First-principles data

Crystal, Symmetry, Method, Remark, Result
Al₁₂NiCu, "R3̄, no. 148", PET-OMat-S (machine-learned potential), -, Hill shear modulus 27.67 GPa; modulus of elasticity (Hill average) 75.35 GPa; stiffness matrix element C11 123.6 GPa; stiffness matrix element C12 74.75 GPa; stiffness matrix element C13 73.40 GPa; stiffness matrix element C33 125.4 GPa
ZnAu₃Y₄, "P4/mmm, no. 123", PBEsol, -, lowest Γ-point phonon frequency excluding acoustic modes (imaginary reported as negative) 42.77 cm^-1
Pt₂GeSn, "Pmmn, no. 59", r2SCAN+SOC, -, N(E) within ~0.2 eV of EF 0.347 states/eV per atom
BiSb₅SeTe₈, "Cm, no. 8", r2SCAN+rVV10, doubtful: it includes the strain energy of another functional's geometry, heat of formation -0.16 eV per atom